[B3LYP-D4/C-PCM] third transition state of the Si-O bond rupture mechanism in the wet etching of SiO2 by aqueous H2F3⁻ (cluster model Si(OSiH3)2(OH)-OSiH3), 3 further explicit waters, etchant at 1 mol/L, associative path; at this point: Si-O breaks: Si–O_LG distance (LG: leaving group) = 2.163 angstrom, magnitude of the imaginary vibrational frequency = 78 cm⁻¹